We ran PBEsol on RhCa2 in Fm-3m, cubic and found that its product of λ and the phonons' mean square energy is 46 meV² and its logarithmic mean energy of the phonons that couple is 9.6 meV.

We ran r2SCAN on InRhRuTi in P4/nmm, tetragonal and found that its product of λ and the phonons' mean square energy is 27 meV² and its logarithmic mean energy of the phonons that couple in r2SCAN is 17.7 meV.

When Au4Lu in I4/m, tetragonal is calculated with PBEsol, the product of λ and the phonons' mean square energy is 24 meV² and the logarithmic mean energy of the phonons that couple is 9.2 meV.

We ran PBEsol on ThP in Fm-3m and found that its product of λ and the phonons' mean square energy is 147 meV² and its logarithmic mean energy of the phonons that couple is 16.1 meV.

When delta′-Ti2N in I41/amd is calculated with PBEsol, the product of λ and the phonons' mean square energy is 397 meV² and the logarithmic mean energy of the phonons that couple is 27.4 meV.

We ran PBEsol on Rh6CaSb4 in P-6m2, hexagonal and found that its product of λ and the phonons' mean square energy is 83 meV² and its logarithmic mean energy of the phonons that couple is 14.3 meV.

When GaY4Ge3 in Pmm2, orthorhombic is calculated with PBEsol, the product of λ and the phonons' mean square energy is 92 meV² and the logarithmic mean energy of the phonons that couple is 16.6 meV.

When Au2Pd in C2/m, monoclinic is calculated with r2SCAN, the product of λ and the phonons' mean square energy is 17 meV² and the logarithmic mean energy of the phonons that couple in r2SCAN is 9.7 meV.

When hafnium digermanide in Cmcm, orthorhombic is calculated with PBEsol, the product of λ and the phonons' mean square energy is 124 meV² and the logarithmic mean energy of the phonons that couple is 16.1 meV.

We ran PBEsol on beta-MgPd3 in Pm-3m and found that its product of λ and the phonons' mean square energy is 67 meV² and its logarithmic mean energy of the phonons that couple is 13.1 meV.

We ran PBEsol on Sn3CoSr in I4mm, tetragonal and found that its product of λ and the phonons' mean square energy is 63 meV² and its logarithmic mean energy of the phonons that couple is 11.3 meV.

When Ag2Sc in I4/mmm, tetragonal is calculated with r2SCAN, the product of λ and the phonons' mean square energy is 51 meV² and the logarithmic mean energy of the phonons that couple in r2SCAN is 14.1 meV.